Computed values

crystal & symmetry & case & measured & method & formation enthalpy [eV per atom] \\
\hline
monoclinic In$_7$Ir$_9$S$_{24}$ & No. 12 & no spin & - & r²SCAN+rVV10 & -0.60 \\
scheelite-type PbWO4 & I41/a & - & formation enthalpy -1121.3 kJ/mol (tetragonal, 298 K) & r²SCAN+U & -2.02 \\
tetragonal ordered Cu$_2$Hg$_{0.2}$Zn$_{0.8}$Ge$_{0.8}$Si$_{0.2}$Te$_4$ & No. 82 & - & - & DFT-HSE06 & -0.29 \\
orthorhombic SiC (carborundum) & No. 61 & - & SiC (3C, F-43m): formation enthalpy -62.7 kJ/mol (298 K) & DFT-HSE06 & -0.18 \\
orthorhombic LiYB$_4$ & No. 65 & - & - & DFT-r2SCAN & -0.45 \\
trigonal KHf$_4$Al$_4$C$_7$ & No. 164 & - & - & DFT-r2SCAN & -0.59 \\
tetragonal ordered Ba$_{0.5}$Sr$_{0.5}$In$_2$I$_4$ & No. 82 & - & - & r²SCAN+rVV10 & -1.13 \\
orthorhombic MgAl$_4$SiP$_6$ & No. 21 & - & - & DFT-r2SCAN & -0.65 \\
CsAg3Hg2SnAs4Se12 & P1 & - & - & r²SCAN+rVV10 & -0.30 \\
cubic Re$_3$Ni & No. 221 & - & - & DFT-r2SCAN & 0.01 \\
Ba3Al2Sb4 & Fdd2 & - & - & DFT-r2SCAN & -0.80 \\
orthorhombic ScGaSi & No. 63 & - & - & DFT-PBEsol & -0.59 \\
orthorhombic ordered Hg$_{0.25}$Zn$_{0.75}$ & No. 62 & - & - & DFT-r2SCAN & 0.10 \\
orthorhombic SrPbHf$_2$O$_6$ & No. 31 & - & - & DFT-r2SCAN & -3.20 \\
LiCaPO4 & P63 & - & - & DFT-r2SCAN & -2.92 \\
rhombohedral Tb$_2$CoGeO$_6$ & No. 148 & - & - & r²SCAN+rVV10 & -2.79 \\
monoclinic LiVS$_2$ (lithium vanadium disulfide) & No. 12 & - & - & r²SCAN+rVV10 & -1.39 \\
MnFeIrSi & P4/nmm & - & - & DFT-r2SCAN & -0.40 \\
triclinic Li$_4$Al$_2$Ti$_5$Nb$_4$O$_{25}$ & No. 1 & no spin & - & DFT-r2SCAN & -2.98 \\
monoclinic Li$_2$CrO$_3$ & No. 15 & - & - & r²SCAN+U & -2.25 \\
Li2Ca3N6 & P63/mcm & - & - & DFT-r2SCAN & -0.56 \\
CuAu-ordered InGaP2 & P-4m2 & - & - & r²SCAN+rVV10 & -0.41 \\
cubic CoZn & No. 221 & no spin & - & DFT-r2SCAN & 0.17 \\
GaHfNbO6 & I-4 & - & - & DFT-HSE06 & -2.77 \\